Calculated properties

We ran DD-PBE0 on HSE06 geometries on Fe on Ga's site next to interstitial Li in wurtzite GaN in P63mc (charge +1, spin 5/2, about Cs symmetry, nucleus: N with 3 Ga at 1.94 to 1.95 Å and 1 Fe at 1.96 Å, 1.96 Å from the atom with the most spin, mean of 2 alike) and found that its isotropic ¹⁴N hyperfine coupling a is 4.72 MHz, its axial ¹⁴N hyperfine coupling b (A∥ = a + 2b) is 1.03 MHz, its quadrupole coupling eQVzz/h of ¹⁴N is -0.71 MHz and its net spin on the atom (in its Voronoi cell) is 0.178 electrons.

We ran r2SCAN meta-GGA on an O atom (bonded to 1 In and 3 Ga at 1.82 to 2.34 Å) in a-In–Ga–Zn–O with cation ratio In:Ga:Zn = 1:4:1 (undefected host, quenched structure no. 3) (remark: such values missed their lab check; a learned potential made the glass) and found that its quadrupole coupling C_Q of ¹⁷O is -3.64 MHz and its field-gradient asymmetry η is 0.72.

We ran ωB97M-V/SMD//B3LYP-D4 on the oxidation of the Al–N bond in the AlN cluster model Al(OH)<sub>2</sub>(H<sub>2</sub>O)-NH<sub>2</sub> by Br<sub>2</sub> in aqueous solution (extra explicit H2O: 3, etchant: 1 mol/L, reaction type: multistep oxidation) (remark: this method missed its lab check; the metal has fewer neighbors than in many solids, so may react far more easily than its film; the metal may hold too few waters; ωB97M-V's barriers on metals are below measured ones) and found that its gas-phase electronic part of the Gibbs energy barrier at 25 °C is -65.2 kJ/mol, its continuum solvation part of the Gibbs energy barrier at 25 °C is 100.3 kJ/mol, its zero-point part of the Gibbs energy barrier at 25 °C is 4.5 kJ/mol, its thermal enthalpy part of the Gibbs energy barrier at 25 °C is -5.2 kJ/mol and its entropic (-TΔS) part of the Gibbs energy barrier at 25 °C is 64.9 kJ/mol.

When the reaction [Mo(H<sub>2</sub>O)<sub>6</sub>]³⁺ + C<sub>2</sub>O<sub>4</sub>²⁻ ⇌ [Mo(C<sub>2</sub>O<sub>4</sub>)(H<sub>2</sub>O)<sub>4</sub>]⁺ + 2 H<sub>2</sub>O in aqueous solution (ligand, in any protonation state: oxalate) is calculated with ωB97M-V/C-PCM//B3LYP-D4 with no outer waters (remark: the same calculation in ωB97M-V/SMD missed its lab check), the log10 of the binding constant at 25 °C is 36.5.

When gaseous Ga(allyl) (name: (allyl)gallium) is calculated with G0W0@ωB97X-D3(BJ)//ωB97X-D3(BJ) (remark: not checked against measurements), the binding energy of occupied level 8 (counted from the highest, with levels of like energy grouped) is 18.5 eV, the binding energy of occupied level 9 (counted from the highest, with levels of like energy grouped) is 21.6 eV, the binding energy of occupied level 10 (counted from the highest, with levels of like energy grouped) is 25.4 eV, the binding energy of occupied level 11 (counted from the highest, with levels of like energy grouped) is 25.5 eV and the binding energy of occupied level 12 (counted from the highest, with levels of like energy grouped) is 25.7 eV.

We ran HISS on H interstitial in amorphous In-Si-O (In:Si = 5:1) (155-atom cell, configuration 1) (remark: a learned potential made the glass; the activation energy is too high, to judge by measurements on In-Ga-Zn oxides) and found that its long-range migration barrier from the deepest site (charge +1) is 1.34 eV.

We ran HSE06 on r2SCAN+rVV10 geometries on a rocksalt-structured MgO/ZnO superlattice with (110) interfaces (fully relaxed P4/mmm cell, repeat of 1 + 1 cation layers) (remark: not checked against measurements) and found that its calculated band gap is 3.55 eV.

When the band of the bend of OH bonded to Si (mixed with the Si-O stretch of OH bonded to Si; motion of the slab's own bonds; the 2nd highest in wavenumber of 3 such; one mode per cell) at the reacting site before the step Hf-O-H* + TiCl4 → Hf-O-TiCl3* + HCl (earlier: HfCl4 binds at O-H and loses Cl as HCl, then H2O replaces the grafted group's Cl with OH, releasing HCl (three times)) on (101) surface of α-cristobalite SiO<sub>2</sub> with 4.9 Q³ silanols/nm² (simulation cell of 1.6 nm²) is calculated with rev-vdW-DF2 (remark: not checked against measurements), the infrared intensity (per cell, field normal to the surface) is 3.3 km/mol.

When a surface O atom (bonded to Ga, and to Sn of the adsorbate; 0.7 Å above the adsorbate-free surface's top heavy atom) beside the adsorbed product of the step O-H* + O-Sn(NMe2)3* → (O)2Sn(NMe2)2* + HNMe2 (earlier: Sn(NMe2)4 binds at O-H and loses NMe2 as HNMe2) on amorphous InGaZnO<sub>4</sub> with 6.9 OH groups/nm² (at a coverage of 0.86/nm²) is calculated with r2SCAN on r2SCAN+rVV10 geometries (remark: one small patch, and a learned potential made the glass; the surface is metastable, as it has a lower form; the product may have lower forms), the Bader charge of O (ground state) is -1.21 e and the Bader charge of O (with the core hole, counting its charge) is -0.74 e.

When diffusion of the O self-interstitial in bulk rock-salt MgO (charge 0) is calculated with DD-PBE0 (remark: the same calculation in r2SCAN missed its lab check), the migration barrier is 1.71 eV.

We ran DD-PBE0 on r2SCAN geometries on an additional Ir atom in organosilicate glass (SiCOH) containing one CH3 group for every three Si (charge state q = 0, lowest-energy site per supercell, averaged over supercells) (remark: not checked against measurements; the glass is a bond-switching model) and found that its solution energy (against a free Ir atom) is -2.02 eV.

When Te on Ge's site in diamond-cubic Ge in Fd-3m (charge +1, 1 unpaired electron, no free-carrier scattering, 1e20 defects/cm³, 300 K, relaxation-time approximation) is calculated with PBEsol (partly with r2SCAN force constants) + T-matrix and Boltzmann transport (remark: the same calculation in r2SCAN missed its lab check on dopants that give free carriers; leaves out scattering by the defect's spin or reorientation; from a small supercell, whose images affect the defect strongly; the host's gap nearly or wholly closes in this functional), the phonon frequency (below which 50% of the heat is carried) is 0.99 THz and the phonon mean free path (below which 50% of the heat is carried) is 720 nm.

We ran optB88-vdW on rev-vdW-DF2 geometries on an ordered monolayer of C6H6O (R-OH → RO* + ½ H2, R = phenyl) on bare Ta(110) (remark: not checked against measurements; a small difference, which magnifies errors; at one density or more, a ring has leant over, and binds through its carbons) and found that its reaction energy per added molecule (on going from 3.72 to 4.35 per nm², negative if favourable) is -1.9 eV and its reaction energy per added molecule (on going from 4.35 to 5.21 per nm², negative if favourable) is -1.4 eV.

When a Zn atom (bonded to 4 O; 3.31 Å from the defect) at interstitial H (charge -1; as H on metal; nearest metals Zn at 1.6 Å, Ga at 2.6 Å, Zn at 2.7 Å, Zn at 3.0 Å and Ga at 3.0 Å) in amorphous Ga-Zn-O with Ga:Zn = 1:5 is calculated with r2SCAN meta-GGA (remark: not checked against measurements; a learned potential made the glass; usually not the lowest form at this charge; includes a lasting rearrangement of the glass; without the cell's charged background, about 0.2 eV higher per unit of positive charge; with the core hole its sign may differ), the initial-state Zn 1s binding-energy shift (relative to its element's mean in the defect-free film) is 0.17 eV and the initial-state Zn 1s binding-energy shift (relative to the same atom without the defect) is 0.11 eV.

When vacant O site near the boundary between Al<sub>2</sub>O<sub>3</sub> and Al<sub>0.25</sub>Ga<sub>0.75</sub>N(0001) (Al<sub>2</sub>O<sub>3</sub>/Al<sub>0.25</sub>Ga<sub>0.75</sub>N interface #1 (Ga-polar, (0001)), 3.1 Å on the amorphous Al<sub>2</sub>O<sub>3</sub> side, bonded to 3 Al) is calculated with r2SCAN meta-GGA (remark: one site in one model; not converged with the cell's size; a lower structure may be missing; the same calculation in HSE06 missed its lab check), the effective correlation energy U (charge +1) is -0.67 eV.

We ran r2SCAN meta-GGA on an O atom (bonded to 1 In and 2 Ga; 3.39 Å from the defect) at an O vacancy holding one H (charge -1; as H on metal; the missing O was bonded to 4 In; nearest metals In at 2.0 Å, In at 2.1 Å, In at 2.3 Å, In at 2.4 Å and In at 3.8 Å) in amorphous In-Ga oxide (In:Ga = 1:1) (remark: such values missed their lab check; a learned potential made the glass; it may ionize in a larger cell; metals trap two of the electrons, and in HSE06 such forms are almost never as stable as charge +1) and found that its quadrupole coupling C_Q of ¹⁷O is 5.28 MHz and its field-gradient asymmetry η is 0.63.

We ran HSE06 hybrid DFT on a Si dangling bond with three N back-bonds plus an added Br atom near the interface between SiO<sub>2</sub> and Si<sub>3</sub>N<sub>4</sub> (6.8 Å into the a-Si<sub>3</sub>N<sub>4</sub> from interface 1) (remark: one site in one model; a metastable level; the glass itself may hold the carrier; a lower structure may be missing; this method missed its lab check) and found that its transition level above valence band of amorphous Si3N4 (+1/0) is 0.41 eV.

When an Ag atom occupying a Zn lattice site neighboring an Al atom occupying a Zn lattice site in zincite (ZnO) (defect charge 0, C1 point symmetry) is calculated with PBEsol at r2SCAN's lattice, the mean distance from Al to 4 O neighbours (for the defect's Al) is 1.794 Å.

When the reaction Ir(cod)(Cp)* → Ir(cyclo[CCH2CH2CHCHCH2CH2CH])(Cp)* + H* on Ir(211) precovered with 1.6 (Cp) per nm² (1.82 nm² cell, cod: 1,5-cyclooctadiene) is calculated with harmonic transition-state theory on rev-vdW-DF2 (remark: this method missed its lab check on clean surfaces' barriers; the barrier may be far too high, as the path may not begin at the reactant's lowest pose; any barrier to entering the layer is left out; may be too fast, as any rise to the separated fragments isn't counted), the log10 of the reaction probability per collision from the gas (300 °C, if the layer doesn't block it) is 0.0.

When As_Se point defect in a free-standing Cairo-pentagonal PdSe<sub>2</sub> monolayer is calculated with HSE06 hybrid DFT (remark: such sites, shapes and spins missed their lab check), the net spin moment (charge +1) is 0.0 μB, the distance from the As atom to its nearest neighbour, Se (charge +1) is 2.27 Å, the Bader charge of the As atom (charge +1) is 0.48 e, the net spin moment (charge 0) is 1 μB, the distance from the As atom to its nearest neighbour, Se (charge 0) is 2.34 Å and the Bader charge of the As atom (charge 0) is 0.32 e.

We ran HSE06 (relaxed in HSE06) on self-trapped holes (a peroxide at charge +2) in amorphous Ga-Zn oxide (Ga:Zn = 5:1) (on atoms within a few Å of an O site at the top of the valence band, originally bonded to Ga at 1.82 Å, Ga at 1.86 Å, Ga at 1.92 Å, Fermi level at the conduction band minimum, against the perfect film) (remark: a learned potential made the glass; not checked against measurements, and a related check on crystals missed; one site in one model) and found that its formation energy (charge +2) is 5.29 eV.

When an O atom (bonded to Ru; accepting an H bond from N; one of 2 alike) of intact adsorbed RuO4 on TiN(111) slab capped by a complete layer of NH in place of the next N plane (at a coverage of 1.08/nm²) is calculated with r2SCAN ΔSCF on r2SCAN+rVV10 geometries (remark: not checked against measurements; an idealized termination; a bond of the surface opens), the core-level O 1s binding-energy shift (relative to O bonded to Ru in gaseous RuO4, after adding the adsorbate-free surface's work function) is -7.45 eV, the initial-state part of the O 1s shift (relative to O bonded to Ru in gaseous RuO4, after adding the adsorbate-free surface's work function) is -3.79 eV and the final-state (screening) part of the O 1s shift (relative to O bonded to Ru in gaseous RuO4, after adding the adsorbate-free surface's work function) is -3.66 eV.

We ran r2SCAN meta-GGA on C on N's site in a stack of amorphous HfO2 between TiN(001) electrodes with 5.2 more O per nm² (in the electrode's outer plane at interface 1, at a site bonded to 1 Hf + 5 Ti, 8.6×10¹³ per cm²) (remark: one site in one model; not checked against measurements) and found that its formation energy at the electrode's Fermi level (against graphite and N2 molecules) is 2.15 eV.

When antimony solute at the Σ3[1-10](111) symmetrical tilt grain boundary in body-centered cubic molybdenum (most stable site, solute coverage of 1 atom per 0.69 nm²) is calculated with r2SCAN meta-GGA, the shortest Sb-Mo distance from the solute is 2.84 Å, the Bader charge of the Sb solute is -0.44 e and the Voronoi volume of the Sb solute is 19.1 Å³.